Task: estimate the r2SCAN with HSE06 band edges result for interstitial zinc in ZnO (zinc monoxide) (optimal growth conditions for forming the defect) (remark: further charges may be stable).
Answer: formation energy with Fermi level in mid gap 0.63 eV

Task: estimate the r2SCAN result for Y2Mg3Fe2 [Cmmm, #65].
Answer: Neel temperature 760 K, mean field temperature 1440 K, Curie Weiss temperature 1410 K and magnon bandwidth 821 meV

Q: What does r2SCAN+rVV10 give for Co (0001) bonded to α-cristobalite-type SiO2 (111) (remark: this method failed a lab check: a work of adhesion's change between two substrates)?
A: The work of separation is 0.29 J/m², the work of adhesion (at most twice the metal's surface energy) is 0.29 J/m² and the contact angle is 152 degrees.
In the lab, Co on SiO2 shows a work of adhesion of 0.901 J/m² (1803 K, liquid metal, in Ar, sessile drop).

Task: estimate the r2SCAN with HSE06 band edges result for titanium-site aluminum in TiAs2O7 (titanium pyroarsenate) [C2/c, #15] (optimal growth conditions for forming the defect) (remark: further charges may be stable).
Answer: formation energy with Fermi level in mid gap 0.83 eV

Q: What does r2SCAN+rVV10 give for TlAuHfTe3 [P21/m, #11]?
A: The field gradient's asymmetry (Hf) is 0.14.

Task: estimate the r2SCAN+U result for MnTi2GeO6 [R3].
Answer: rms displacement along one axis at 298 K (Mn) 0.102 Å, rms displacement along one axis at 298 K (Ti) 0.081 Å, rms displacement along one axis at 298 K (Ge) 0.084 Å and rms displacement along one axis at 298 K (O) 0.095 Å

Q: What does HSE06 with spin–orbit coupling give for the Al0.8125In0.1875N/Ga0.4375Al0.5625N heterojunction, pseudomorphic on GaN(0001) (remark: this method failed a lab check: barrier for holes)?
A: The hole barrier from the first layer into the second is -0.069 eV.

Task: estimate the r2SCAN result for YIrP [P213].
Answer: field gradient Vzz (Ir) 25.3 ×10²¹ V/m², field gradient's asymmetry (Ir) 0.00, quadrupole coupling size (Ir) 499 MHz and highest NQR line (Ir) 249 MHz

Task: estimate the r2SCAN+rVV10 result for FePtSe4 [C2/m].
Answer: states at the Fermi level per eV per atom of its element (Fe 3d) 0.97, states at the Fermi level per eV per atom of its element (Pt 5d) 0.069 and states at the Fermi level per eV per atom of its element (Se 4p) 0.23

Q: What does HSE06 give for titanium-site niobium in 1T-titanium disulphide (remark: further charges may be stable)?
A: The transition level above valence band (+1/0) is 0.40 eV and the transition level below conduction band (+1/0) is 0.22 eV.

Q: What does HSE06 with spin–orbit coupling give for hole transport in CsH5P2O6 [C2/c, #15] (remark: The holes are so heavy that they may hop rather than move in bands, which the calculation assumes)?
A: The Seebeck coefficient at 600 K (doping 1e+18 per cm³) is 811 μV/K, the Seebeck coefficient at 600 K (doping 1e+19 per cm³) is 613 μV/K, the Seebeck coefficient at 600 K (doping 1e+20 per cm³) is 414 μV/K and the Seebeck coefficient at 600 K (doping 1e+21 per cm³) is 215 μV/K.

Q: What does r2SCAN give for cubic Laves phase HfCr2?
A: The colour CIELAB (a*) is -1.

Q: What does r2SCAN give for RhPt [R-3m]?
A: The field gradient Vzz (Pt) is 5.56 ×10²¹ V/m² and the field gradient's asymmetry (Pt) is 0.00.

Task: estimate the HSE06 with spin–orbit coupling result for hole transport in CsPO2F2 (caesium difluorophosphate) [Pnma, #62] (remark: The holes are so heavy that they may hop rather than move in bands, which the calculation assumes).
Answer: highest power factor over relaxation time (300 K) 3.8 ×10¹⁰ W/(m K² s), highest power factor over relaxation time (600 K) 3.0 ×10¹⁰ W/(m K² s) and highest power factor over relaxation time (900 K) 2.5 ×10¹⁰ W/(m K² s)

Task: estimate the r2SCAN+rVV10 result for the 193Ir Mössbauer spectrum of Ti3IrSe8 [R-3m].
Answer: quadrupole splitting (Ir) -2.31 mm/s, field gradient Vzz (Ir) -15.0 ×10²¹ V/m² and field gradient's asymmetry (Ir) 0.00

Q: What does r2SCAN give for recoil-free γ-ray resonance absorption by gold-197 in Th3AuC [Cmcm, #63]?
A: The quadrupole splitting (Au) is 2.57 mm/s, the field gradient Vzz (Au) is 24.1 ×10²¹ V/m² and the field gradient's asymmetry (Au) is 0.21.

Q: What does r2SCAN with spin–orbit coupling give for KTl [P63/mmc, #194] (remark: The undoped crystal's own electrons and holes change the coefficient by 10 μV/K or more up to 10²⁰ per cm³ at 300 K, up to 10²⁰ at 600 K and up to 10²⁰ at 900 K, and the second set's often at heavier doping and lower temperature too. Those values, of which some even have their sign reversed, hang on the overlap, and on giving electrons and holes the same relaxation time. r2SCAN can close a real gap)?
A: The undoped Seebeck coefficient with scattering by density of states (300 K) is -29 μV/K, the undoped Seebeck coefficient with scattering by density of states (600 K) is -19 μV/K and the undoped Seebeck coefficient with scattering by density of states (900 K) is -4 μV/K.

Q: What does r2SCAN give for Mg3Au [P63cm, #185]?
A: The width of hyperbolic range is 0.00 eV.

Task: estimate the r2SCAN with spin–orbit coupling result for HfCrFe [Imma].
Answer: magnetic anisotropy constant 2.77 MJ/m³, magnetic anisotropy energy 0.39 meV per magnetic atom, magnetic anisotropy field 15 T, magnetic hardness parameter 4.08 and bound on the energy product 42 kJ/m³

Task: estimate the r2SCAN result for CoCr2SeS3 [Imm2, #44].
Answer: Curie temperature 188 K, mean field temperature 264 K, Curie Weiss temperature -141 K, magnon bandwidth 71 meV, spin wave stiffness 256 meV Å² and exchange stiffness 2.4 pJ/m

Q: What does r2SCAN give for MnNi2Pt9 [P4/mmm, #123]?
A: The resistivity times mean free path along worst axis is 10.7 ×10⁻¹⁶ Ω m² and the spin polarisation of current is 22 %.

Q: What does HSE06 give for Ba5Bi3 [P63/mcm, #193]?
A: The theoretical band gap is 0.5 eV.

Task: estimate the r2SCAN result for the 193Ir Mössbauer spectrum of Ca3Ir3Si8 [F-43m].
Answer: quadrupole splitting (Ir) -0.82 mm/s, field gradient Vzz (Ir) -5.23 ×10²¹ V/m² and field gradient's asymmetry (Ir) 0.36

Task: estimate the r2SCAN+rVV10 result for the 197Au Mössbauer spectrum of I-AuBr [I41/amd].
Answer: quadrupole splitting (Au) -3.44 mm/s, field gradient Vzz (Au) -32.4 ×10²¹ V/m² and field gradient's asymmetry (Au) 0.04

Q: What does r2SCAN+U give for CrIrO4 [P2/c, #13]?
A: The quadrupole coupling size (Ir) is 296 MHz and the highest NQR line (Ir) is 154 MHz.

Task: estimate the HSE06 result for a missing nitrogen atom in MgB9N [R-3m, #166] (remark: further charges may be stable).
Answer: transition level above valence band (+1/0) 1.93 eV and transition level below conduction band (+1/0) 0.44 eV

Q: What does r2SCAN+U give for CaNiP4O12 [C2/c, #15] (calculated at 300 K)?
A: The lattice thermal conductivity (a) is 2.1 W/(m K), the lattice thermal conductivity (b) is 2.6 W/(m K) and the lattice thermal conductivity (c) is 2.1 W/(m K).

Task: estimate the r2SCAN result for recoil-free γ-ray resonance absorption by iridium-193 in NiIr2F8 [C2/m, #12].
Answer: quadrupole splitting (Ir) -4.24 mm/s, field gradient Vzz (Ir) -25.2 ×10²¹ V/m² and field gradient's asymmetry (Ir) 0.75

Task: estimate the r2SCAN with HSE06 band edges result for a missing strontium atom in scheelite-type strontium molybdate(VI) [I41/a, #88] (remark: further charges may be stable).
Answer: transition level above valence band (+2/+1) 0.48 eV, transition level below conduction band (+2/+1) 4.77 eV and transition level above valence band (+1/0) 0.89 eV

Task: estimate the r2SCAN result for the 189Os Mössbauer spectrum of CsRbOsF6 [P312].
Answer: quadrupole coupling (Os) 32.77 mm/s, field gradient Vzz (Os) 46.0 ×10²¹ V/m² and field gradient's asymmetry (Os) 0.12

Task: estimate the r2SCAN result for SrPdAu4 [F-43m].
Answer: field gradient Vzz (Au) -24.5 ×10²¹ V/m², field gradient's asymmetry (Au) 0.00, quadrupole coupling size (Au) 324 MHz and highest NQR line (Au) 162 MHz

Task: estimate the r2SCAN result for Y2RhIrIn4 [Amm2].
Answer: field gradient Vzz (Ir) -8.95 ×10²¹ V/m², field gradient's asymmetry (Ir) 0.50, quadrupole coupling size (Ir) 177 MHz and highest NQR line (Ir) 91.8 MHz